Relaxed structures from a DFT study of one Re atom on free-standing monolayer 1H-WSe2 with two neighbouring empty Se columns

They can include metastable forms and reference structures, such as a clean host or a free molecule. Learned potentials proposed many of the starting structures, and made any amorphous part.

A slab (ReSe50W27, net moment 3 μB), relaxed in r2SCAN+rVV10:
78
Lattice="14.8463 8.5715 0 -14.8463 8.5715 0 0 0 17" pbc="T T F"
Se -2.481 4.425 6.747
Se -5.795 4.313 6.84
Se -10.853 7.125 6.825
Se -7.492 7.175 6.835
Se -4.167 7.229 6.821
Se 0.841 10 6.848
Se -5.815 10.062 6.838
Se -2.471 10.054 6.833
Se -0.713 12.916 6.843
Se 2.459 12.886 6.825
Se -2.19 15.837 6.829
Se 2.093 1.229 6.925
Se 0.701 4.188 6.883
Se 4.031 4.213 6.878
Se 7.422 4.324 6.864
Se 2.461 7.106 6.862
Se 5.799 7.138 6.873
Se -0.833 7.176 6.856
Se 9.209 7.212 6.897
Se -9.199 10.005 6.86
Se 4.136 9.988 6.856
Se 7.476 10.013 6.872
Se 10.842 10.042 6.878
Se -4.051 12.933 6.851
Se 5.753 12.854 6.85
W 3.941 2.285 8.517
W -2.48 2.65 8.507
W 2.389 5.191 8.521
W 5.735 5.218 8.518
W -7.453 5.266 8.501
W -4.161 5.327 8.48
W -0.886 5.266 8.525
W 9.129 5.283 8.519
W -12.571 7.816 8.508
W -9.166 8.093 8.504
W -5.827 8.148 8.492
W 0.825 8.104 8.517
W 4.125 8.082 8.522
W 7.484 8.108 8.533
W -2.501 8.15 8.499
W 5.787 10.949 8.52
W -7.485 10.973 8.502
W -4.122 11.003 8.498
W -0.8 10.975 8.506
W 2.482 10.958 8.513
W 9.128 10.997 8.525
W 4.083 13.808 8.513
W -2.34 13.875 8.495
W 0.903 13.905 8.515
W -0.339 16.258 8.469
W 0.495 2.333 8.641
W 10.904 8.15 8.574
Re -1.266 0.994 9.747
Se 0.724 4.232 10.226
Se 4.04 4.211 10.158
Se -5.787 4.346 10.16
Se 7.423 4.307 10.162
Se -2.543 4.418 10.221
Se -10.839 7.123 10.196
Se 2.459 7.113 10.179
Se 5.79 7.13 10.175
Se -7.483 7.18 10.159
Se -4.174 7.221 10.158
Se -0.851 7.192 10.174
Se 9.177 7.182 10.187
Se -12.66 9.785 10.18
Se -9.183 10.001 10.152
Se 0.835 10.007 10.176
Se 4.131 9.994 10.181
Se 7.467 10.02 10.183
Se -5.81 10.053 10.154
Se -2.478 10.051 10.166
Se 10.843 10.063 10.25
Se -4.045 12.913 10.154
Se -0.723 12.904 10.171
Se 2.456 12.889 10.199
Se 5.761 12.865 10.171
Se -2.2 15.745 10.253

A slab (ReSe50W27, net moment 1 μB), relaxed in r2SCAN+rVV10:
78
Lattice="14.8463 8.5715 0 -14.8463 8.5715 0 0 0 17" pbc="T T F"
Se 12.34 7.131 6.609
Se -0.73 12.881 6.846
Se -5.747 4.3 6.935
Se -2.396 4.265 6.947
Se 0.764 4.322 6.884
Se 7.402 4.275 6.929
Se -4.135 7.145 6.942
Se 5.796 7.134 6.935
Se -10.908 7.159 6.947
Se -0.826 7.184 6.938
Se 2.491 7.15 6.941
Se 9.105 7.169 6.874
Se -5.816 10 6.929
Se -2.467 10.018 6.914
Se 0.866 10.007 6.937
Se 4.166 10.005 6.937
Se 7.503 10.021 6.932
Se 10.968 10.083 6.94
Se -4.116 12.842 6.861
Se 2.478 12.863 6.927
Se 4.066 4.228 6.961
Se -7.49 7.161 6.951
Se -9.21 9.994 6.974
Se 5.767 12.875 6.957
Se 2.14 1.335 7.059
W -0.341 15.86 7.882
W 10.828 8.131 8.478
W -5.729 13.83 8.542
W -2.41 13.826 8.452
W 3.954 2.339 8.624
W -2.112 2.467 8.647
W -7.415 5.249 8.604
W -4.099 5.231 8.606
W 2.446 5.246 8.607
W 5.756 5.223 8.597
W -0.821 5.295 8.624
W -9.19 8.08 8.615
W -5.804 8.105 8.599
W -2.481 8.129 8.596
W 0.837 8.113 8.603
W 4.157 8.102 8.601
W 7.488 8.097 8.575
W -7.473 10.944 8.595
W 5.821 10.95 8.6
W -4.127 10.978 8.567
W -0.799 10.973 8.574
W 2.515 10.951 8.617
W 9.182 10.971 8.584
W 0.878 13.809 8.598
W 4.079 13.826 8.619
W 0.56 2.606 8.681
W -12.593 7.922 8.675
Re -0.072 0.345 9.572
Se -2.103 15.89 9.955
Se 7.451 4.301 10.229
Se 5.826 7.14 10.248
Se 9.205 7.171 10.194
Se -5.789 10.025 10.245
Se -2.473 10.048 10.24
Se 7.52 10.001 10.242
Se 10.95 9.99 10.183
Se -4.049 12.927 10.189
Se -0.801 12.907 10.224
Se -5.746 4.279 10.261
Se -2.421 4.276 10.301
Se 4.08 4.257 10.26
Se -10.853 7.128 10.308
Se -7.474 7.16 10.26
Se -4.134 7.156 10.258
Se -0.834 7.211 10.279
Se 2.497 7.163 10.266
Se -9.178 9.997 10.253
Se 0.837 10.021 10.258
Se 4.178 9.998 10.273
Se 2.49 12.86 10.323
Se 5.781 12.863 10.259
Se 2.146 1.323 10.391
Se 0.799 4.38 10.356

A slab (ReSe50W27, net moment 3 μB), relaxed in r2SCAN+rVV10:
78
Lattice="14.8463 8.5715 0 -14.8463 8.5715 0 0 0 17" pbc="T T F"
Se 2.587 12.796 6.746
Se 0.739 4.197 6.826
Se -5.771 4.316 6.849
Se -2.461 4.273 6.826
Se 2.462 7.083 6.835
Se 5.801 7.093 6.838
Se 12.612 7.342 6.83
Se 4.172 9.936 6.822
Se 0.832 9.984 6.84
Se 7.466 9.992 6.833
Se 10.823 10.083 6.844
Se 2.11 1.218 6.925
Se 4.061 4.192 6.859
Se -10.878 7.102 6.886
Se -0.844 7.142 6.851
Se -7.468 7.165 6.863
Se -4.134 7.175 6.856
Se 9.168 7.184 6.851
Se -9.186 9.971 6.878
Se -5.77 10.04 6.874
Se -2.442 10.055 6.873
Se -7.396 12.853 6.864
Se 5.792 12.851 6.856
Se -4.002 12.956 6.897
Se -0.735 12.956 6.879
W 3.947 2.289 8.517
W -2.358 2.415 8.516
W 0.481 2.361 8.509
W -0.851 5.218 8.514
W 2.421 5.175 8.504
W 5.756 5.191 8.503
W -7.421 5.25 8.518
W -4.12 5.258 8.514
W 9.134 5.28 8.519
W 4.138 8.038 8.492
W -9.162 8.061 8.522
W -5.79 8.119 8.522
W -2.476 8.125 8.52
W 0.829 8.072 8.502
W 7.462 8.088 8.498
W 10.839 8.194 8.496
W 13.903 8.735 8.47
W -7.464 10.945 8.519
W 2.527 10.891 8.48
W 5.802 10.919 8.5
W -4.088 11.015 8.533
W -0.763 10.994 8.525
W 9.099 10.979 8.507
W 1.051 13.684 8.506
W 4.111 13.758 8.525
W -12.588 7.856 8.644
W -2.344 13.955 8.574
Re 0.219 15.56 9.745
Se 2.146 1.307 10.181
Se 0.744 4.21 10.196
Se 4.066 4.208 10.153
Se -5.768 4.307 10.177
Se -2.461 4.269 10.199
Se -10.827 7.099 10.226
Se -0.83 7.144 10.171
Se 2.471 7.089 10.16
Se 5.796 7.101 10.154
Se -7.462 7.161 10.179
Se -4.131 7.167 10.182
Se 9.154 7.199 10.155
Se 4.162 9.933 10.159
Se -9.184 9.981 10.159
Se -5.781 10.037 10.176
Se -2.439 10.044 10.184
Se 0.865 9.975 10.161
Se 7.46 9.988 10.167
Se 10.808 10.08 10.172
Se 2.549 12.747 10.222
Se 5.797 12.826 10.175
Se -7.41 12.862 10.162
Se -4.044 12.943 10.188
Se -0.716 12.947 10.25
Se 12.528 7.38 10.254

A slab (ReSe50W27, net moment 3 μB), relaxed in r2SCAN+rVV10:
78
Lattice="14.8463 8.5715 0 -14.8463 8.5715 0 0 0 17" pbc="T T F"
Se -10.797 7.089 6.731
Se 2.191 1.367 6.775
Se 0.733 4.231 6.785
Se 4.07 4.223 6.844
Se -5.769 4.296 6.833
Se -2.469 4.25 6.817
Se 2.467 7.1 6.844
Se -7.458 7.153 6.821
Se -4.135 7.159 6.833
Se -0.84 7.151 6.836
Se 12.577 7.398 6.843
Se -9.178 9.989 6.839
Se -5.789 10.029 6.842
Se -2.453 10.044 6.837
Se 7.469 9.982 6.849
Se 2.534 12.747 6.78
Se 5.795 12.816 6.829
Se -4.075 12.928 6.83
Se -0.75 12.96 6.812
Se 7.428 4.289 6.854
Se 5.801 7.104 6.86
Se 9.17 7.196 6.88
Se 4.16 9.934 6.851
Se 0.849 9.986 6.858
Se 10.826 10.062 6.853
Re 0.267 15.55 7.25
W -12.557 7.915 8.264
W 3.943 2.301 8.468
W -2.322 2.399 8.503
W 0.459 2.377 8.463
W -7.425 5.246 8.487
W -4.126 5.246 8.498
W -0.858 5.221 8.487
W 2.415 5.175 8.488
W 5.748 5.191 8.51
W 4.135 8.039 8.516
W -9.167 8.06 8.466
W -5.8 8.108 8.49
W -2.484 8.122 8.495
W 0.822 8.073 8.506
W 7.464 8.089 8.52
W 10.854 8.199 8.547
W -7.476 10.942 8.495
W 2.529 10.9 8.53
W 5.804 10.915 8.509
W -4.106 11.005 8.491
W -0.787 10.993 8.502
W 9.107 10.976 8.51
W 1.049 13.681 8.514
W -5.729 13.834 8.508
W 4.098 13.754 8.468
W -2.428 13.939 8.482
W 13.985 8.667 8.627
Se 2.055 1.205 10.046
Se 4.043 4.189 10.143
Se -10.912 7.119 10.079
Se -7.487 7.159 10.141
Se -9.206 9.965 10.12
Se -5.79 10.024 10.143
Se 5.781 12.854 10.143
Se -0.746 12.957 10.139
Se 0.735 4.184 10.159
Se -5.779 4.314 10.164
Se -2.456 4.262 10.179
Se -0.846 7.139 10.157
Se 2.456 7.078 10.166
Se 5.795 7.093 10.175
Se -4.142 7.164 10.156
Se 9.16 7.178 10.17
Se 12.605 7.329 10.225
Se 4.17 9.935 10.186
Se -2.456 10.043 10.151
Se 0.83 9.986 10.168
Se 7.467 9.995 10.183
Se 10.84 10.088 10.18
Se -7.42 12.844 10.157
Se -4.052 12.924 10.153
Se 2.59 12.795 10.268

A slab (ReSe50W27, net moment 3 μB), relaxed in r2SCAN+rVV10:
78
Lattice="14.8463 8.5715 0 -14.8463 8.5715 0 0 0 17" pbc="T T F"
Se 2.589 12.793 6.732
Se 0.735 4.183 6.843
Se -5.779 4.312 6.837
Se -2.457 4.262 6.822
Se -0.847 7.138 6.844
Se 2.456 7.077 6.835
Se 5.795 7.092 6.827
Se -4.143 7.163 6.845
Se 9.159 7.176 6.831
Se 12.603 7.325 6.776
Se 4.17 9.933 6.815
Se 0.83 9.984 6.834
Se 7.467 9.993 6.819
Se 10.841 10.087 6.822
Se -7.42 12.843 6.844
Se -4.053 12.922 6.849
Se 4.044 4.189 6.858
Se -10.914 7.119 6.923
Se -7.488 7.158 6.86
Se -9.206 9.963 6.881
Se -5.79 10.022 6.858
Se -2.456 10.042 6.85
Se 5.781 12.853 6.858
Se -0.747 12.954 6.862
Se 2.059 1.208 6.954
W 13.982 8.664 8.374
W 3.944 2.302 8.532
W -2.321 2.399 8.498
W 0.46 2.373 8.538
W -7.426 5.245 8.514
W -4.127 5.245 8.503
W -0.858 5.22 8.514
W 2.415 5.174 8.513
W 5.748 5.19 8.492
W 4.135 8.037 8.485
W -9.168 8.059 8.536
W -5.801 8.106 8.512
W -2.485 8.12 8.506
W 0.822 8.072 8.495
W 7.464 8.088 8.481
W 10.853 8.197 8.454
W -7.476 10.94 8.506
W 2.529 10.899 8.472
W 5.804 10.914 8.492
W -4.107 11.003 8.511
W -0.788 10.991 8.5
W 9.107 10.976 8.491
W 1.048 13.679 8.487
W -5.729 13.832 8.494
W 4.097 13.752 8.533
W -2.428 13.936 8.52
W -12.56 7.918 8.737
Re 0.264 15.548 9.75
Se 7.428 4.288 10.148
Se 5.801 7.103 10.141
Se 9.17 7.194 10.122
Se 0.849 9.984 10.143
Se 10.826 10.061 10.148
Se 2.193 1.368 10.227
Se -2.47 4.25 10.184
Se 0.732 4.229 10.215
Se 4.07 4.222 10.158
Se -5.77 4.295 10.168
Se -0.84 7.15 10.165
Se 2.466 7.099 10.157
Se -7.46 7.152 10.18
Se -4.136 7.158 10.169
Se 12.575 7.395 10.159
Se 4.16 9.933 10.15
Se -9.178 9.987 10.163
Se -5.79 10.027 10.16
Se -2.453 10.043 10.164
Se 7.469 9.982 10.152
Se 2.534 12.745 10.221
Se 5.794 12.815 10.172
Se -4.076 12.925 10.172
Se -0.751 12.957 10.19
Se -10.8 7.088 10.268

A slab (ReSe50W27, net moment 3 μB), relaxed in r2SCAN+rVV10:
78
Lattice="14.8463 8.5715 0 -14.8463 8.5715 0 0 0 17" pbc="T T F"
Se -2.264 15.668 6.69
Se 2.226 1.351 6.846
Se -2.399 4.246 6.847
Se 0.784 4.351 6.76
Se 2.511 7.146 6.837
Se -2.493 9.968 6.841
Se 0.848 9.966 6.841
Se 4.164 9.993 6.849
Se -4.116 12.817 6.83
Se -0.792 12.791 6.805
Se 2.416 12.863 6.835
Se 4.107 4.23 6.864
Se -5.757 4.254 6.875
Se -7.519 7.133 6.87
Se -4.157 7.114 6.862
Se -0.835 7.145 6.857
Se 5.839 7.125 6.864
Se -10.986 7.173 6.898
Se 9.224 7.16 6.897
Se -9.194 9.983 6.891
Se -5.825 9.97 6.868
Se 7.506 9.987 6.871
Se 10.962 9.995 6.905
Se -7.414 12.835 6.867
Se 5.737 12.861 6.868
Re -0.451 15.959 8.313
W 3.958 2.337 8.528
W 0.733 2.532 8.509
W -7.449 5.224 8.524
W -4.1 5.208 8.518
W -0.803 5.239 8.517
W 2.476 5.242 8.491
W 5.78 5.211 8.523
W -12.793 8.078 8.523
W -9.214 8.074 8.528
W -5.83 8.064 8.525
W -2.499 8.082 8.518
W 0.845 8.079 8.507
W 4.168 8.087 8.512
W 7.509 8.082 8.527
W 10.987 8.079 8.525
W -7.478 10.93 8.531
W -4.135 10.926 8.514
W -0.818 10.893 8.505
W 2.485 10.929 8.509
W 5.806 10.941 8.52
W 9.178 10.917 8.533
W -5.72 13.784 8.517
W -2.428 13.761 8.467
W 0.737 13.811 8.499
W 4.028 13.807 8.515
W -2.257 2.386 8.599
W -0.544 0.876 9.759
Se -10.988 7.162 10.138
Se -5.759 4.261 10.174
Se -2.42 4.263 10.215
Se 0.84 4.324 10.208
Se 4.088 4.251 10.166
Se -7.518 7.131 10.182
Se -4.153 7.117 10.18
Se 2.507 7.136 10.169
Se 5.828 7.128 10.176
Se 9.233 7.145 10.155
Se -0.825 7.152 10.174
Se -9.196 9.977 10.175
Se -5.811 9.976 10.179
Se -2.484 9.976 10.182
Se 0.847 9.968 10.174
Se 4.153 9.991 10.178
Se 7.495 9.987 10.183
Se 10.917 9.966 10.208
Se -7.409 12.844 10.182
Se -4.08 12.838 10.171
Se -0.803 12.81 10.178
Se 2.407 12.862 10.18
Se 5.73 12.861 10.171
Se -2.117 15.688 10.164
Se 2.098 1.29 10.31

A slab (ReSe50W27, net moment 3 μB), relaxed in r2SCAN+rVV10:
78
Lattice="14.8463 8.5715 0 -14.8463 8.5715 0 0 0 17" pbc="T T F"
Se -2.45 4.425 6.741
Se -10.542 7 6.685
Se 0.702 4.207 6.796
Se -5.693 4.262 6.84
Se -7.332 7.127 6.832
Se 2.447 7.08 6.848
Se 5.722 7.067 6.846
Se 8.979 7.074 6.762
Se -4.077 7.22 6.832
Se -0.803 7.23 6.827
Se 12.332 7.214 6.777
Se 7.522 9.948 6.844
Se -5.769 10.04 6.84
Se 4.16 9.973 6.839
Se -2.412 10.114 6.845
Se 0.868 10.061 6.841
Se -7.48 12.809 6.845
Se 5.884 12.776 6.84
Se 2.538 12.921 6.821
Se 4 4.104 6.869
Se -12.873 9.644 6.884
Se -9.17 9.937 6.856
Se 10.956 9.975 6.903
Se -4.086 12.916 6.853
Se -0.658 13.075 6.874
W 0.306 2.455 8.5
W -2.272 2.72 8.5
W 2.378 5.133 8.5
W 5.686 5.143 8.5
W -7.337 5.214 8.5
W 9.031 5.238 8.5
W -4.086 5.309 8.5
W -0.839 5.322 8.5
W -11.951 7.756 8.5
W 10.548 7.935 8.5
W -9.016 8.02 8.5
W 7.414 8.022 8.5
W -5.724 8.135 8.5
W 0.839 8.137 8.5
W 4.1 8.055 8.5
W -2.433 8.186 8.5
W 13.156 8.814 8.5
W -10.918 10.731 8.5
W -7.476 10.91 8.5
W 5.851 10.88 8.5
W 9.186 10.93 8.5
W -4.102 11.011 8.5
W 2.53 10.983 8.5
W -0.741 11.082 8.5
W 4.24 13.766 8.5
W -2.398 13.899 8.5
W 1.086 14.049 8.5
Re 0.574 16.77 8.5
Se 4 4.104 10.131
Se -12.873 9.644 10.116
Se -9.17 9.937 10.144
Se 10.956 9.975 10.096
Se -4.086 12.916 10.147
Se -0.658 13.075 10.126
Se 0.702 4.207 10.204
Se -5.693 4.262 10.16
Se -7.332 7.127 10.168
Se 2.447 7.08 10.152
Se 5.722 7.067 10.154
Se 8.979 7.074 10.238
Se -4.077 7.22 10.168
Se -0.803 7.23 10.173
Se 12.332 7.214 10.224
Se 7.522 9.948 10.156
Se -5.769 10.04 10.16
Se 4.16 9.973 10.161
Se -2.412 10.114 10.155
Se 0.868 10.061 10.159
Se -7.48 12.809 10.155
Se 5.885 12.776 10.16
Se 2.538 12.921 10.179
Se -2.45 4.425 10.259
Se -10.542 7 10.315
